Simulation summary

[r2SCAN meta-GGA] LaTaO4 (lanthanum orthotantalate) in I41/a, (001) facet, 8.6 Å film: electron affinity = 2.29 eV